Computed values

rev-vdW-DF2 predicts that the band of the C-C stretch of CH bonded to two C (mixed with the bend of CH bonded to two C; the 2nd highest in wavenumber of 4 such; one mode per cell) at the reacting site after the step Si-H* + SiPh(OMe)3 → Si-SiPh(OMe)2* + MeOH on Si(100)-(2×1), with one H on each dimer atom (1.2 nm² cell) (remark: not checked against measurements; the product may have lower forms) has an infrared intensity (per cell, field normal to the surface) of 0.0 km/mol.
GGA-PBEsol predicts that the band of the O-H stretch of OH bonded to Ga (one mode per cell) at the reacting site after the step Ga-O-H* + HfCl4 → Ga-O-HfCl3* + HCl (earlier: GaMe3 binds at O-H and loses Me as CH4, then H2O replaces the grafted group's Me with OH, releasing CH4 (twice)) on (101) surface of α-cristobalite SiO2 with 4.9 Q³ silanols/nm² (A_cell = 1.6 nm²) (remark: not checked against measurements; another conformer than in r2SCAN+rVV10; the product may have lower forms; rough, from few k-points) has an infrared intensity (per cell, summed over both in-plane directions) of 43 km/mol.
r2SCAN+rVV10 gives the band of the antisymmetric deformation of CH3 bonded to Ga (4 modes per cell) at the reacting site before the step O-GaMe2* + H2O → O-GaMe(OH)* + CH4 (earlier: GaMe3 binds at O-H and loses Me as CH4) on amorphous InGaZnO4 with a surface OH density of 6.9 nm⁻² (A_cell = 1.2 nm²) (remark: not checked against measurements; one small patch, and a learned potential made the glass) an infrared intensity (per cell, field normal to the surface) of 3.4 km/mol.
rev-vdW-DF2 predicts that the band of the scissor of NH2 bonded to Si (4 modes per cell) at the reacting site before the step Ru(chd)(CO)3 → Ru(chd)(CO)2* + CO (chd = 1,3-cyclohexadiene) on β-Si3N4(0001) with 6.0 NH2 and 6.0 NH per nm² (1.5 nm² cell) (remark: not checked against measurements) has an infrared intensity (per cell, field normal to the surface) of 120 km/mol.